| compound | system | functional | remark | ΔE_ads for the molecularly adsorbed state (negative = stable) [eV] |
|---|---|---|---|---|
| bare TiN(100) | HfCl4 adsorbed on a full inhibitor layer of trimethoxy(propyl)silane (bound by Si(nPr)(OMe)3 → SiC5H13O2* + CH3O*; 1.7 per nm²), less one molecule per cell,, 1.78 nm² cell | r²SCAN+rVV10 | not checked against measurements; its electronic state is in doubt | -3.64 |
| a-HfO2 (6.7 OH/nm²) | Hf(NO3)4 adsorbed on a full inhibitor layer of acetic acid (bound by AcOH + OH* → C2H3O2* + H2O; 6.7 per nm²), 1.19 nm² supercell | optB88-vdW//r²SCAN+rVV10 | not checked against measurements; one patch of a glass that a learned potential made | -1.81 |
| pristine Cu(110) | MoCl5 adsorbed on a full inhibitor layer of butanethiol (bound by BuSH → C4H9S* + ½ H2; 5.6 per nm²), less one molecule per cell,, 1.08 nm² supercell | rev-vdW-DF2//r²SCAN+rVV10 | not checked against measurements; it binds more strongly between the inhibitors; the adsorbed precursor is ionized, so this holds only at about one per cell | -1.21 |
| pristine W(110) | MoF6 adsorbed on a full inhibitor layer of (dimethylamino)trimethylsilane (bound by SiMe3(NMe2) → SiC5H14N* + ½ H2; 2.0 per nm²), less one molecule per cell,, 1.48 nm² supercell | rev-vdW-DF2//r²SCAN+rVV10 | not checked against measurements | -3.20 |
| SiO2(101) (α-cristobalite, 4.9 single SiOH/nm²) | Mo(CO)6 adsorbed, 1.63 nm² supercell | rev-vdW-DF2//r²SCAN+rVV10 | not checked against measurements | -0.43 |
| pristine Ru(0001) | tetrakis(dimethylamido)hafnium adsorbed on a full inhibitor layer of octylphosphonic acid (bound by OctPO3H2 → PC8H18O3* + ½ H2; 5.7 per nm²), 1.57 nm² supercell | rev-vdW-DF2//r²SCAN+rVV10 | not checked against measurements | -0.51 |